| Crystal | Case | Theory | Remark | Stable defect charge at E_F − E_V = 0, with E_V that of a-HfO2 [e] | Defect charge state with the Fermi level at the conduction band edge of amorphous HfO2 [e] |
|---|---|---|---|---|---|
| an O vacancy with added 2 H near the interface of amorphous HfO2 on amorphous SiO2 | 2.7 Å into the amorphous HfO2 from interface 1 | HISS | one site in one model; shallow levels aren't counted; the passivant doesn't stay bonded at the defect | 4 | -2 |